Simulation summary

Calculations on interstitial Na at the core of the 30° Shockley partial dislocation with Zn core atoms in cubic ZnTe [F$\bar{4}$3m, #216] (Burgers vector 1/6⟨112⟩, line along ⟨110⟩, glide plane (111), core structure: glide set, unreconstructed, one defect per 17.3 Å of line) with r2SCAN meta-GGA (remark: this method missed its lab check in Si; the core shifts or is rebuilt, so it depends on the defects' spacing; includes the potential of a charged line, which depends on the cell) yield a defect–dislocation interaction energy at E$_{F}$ = E$_{g}$/2 above the VBM, attraction counted as positive, charge -1 at the core and +1 in bulk of 0.39 eV and an E$_{b}$ to the dislocation (q = +1, E$_{b}$ > 0 attractive) of -0.07 eV.

With optB88-vdW//rev-vdW-DF2, we obtain for the reaction HCOOH* → HCO* + OH* on Ru(0001) precovered with 1.9 (MeCp) per nm² (1.59 nm² surface supercell) (remark: not checked against measurements; an adsorbed state may be short-lived) an energy of reaction with all species adsorbed separately of -0.64 eV.